Computed values

B2 cobalt aluminide, substitutional Ni on the Co site, 1 out of 16 / GGA-PBEsol / substitution energy: 0.1 eV
ordered PbSe$_{0.5}$Te$_{0.5}$ in R3m, substitutional P on the Se site, 1 out of 7 / SevenNet-0 (machine-learned potential) / substitution energy: 1.6 eV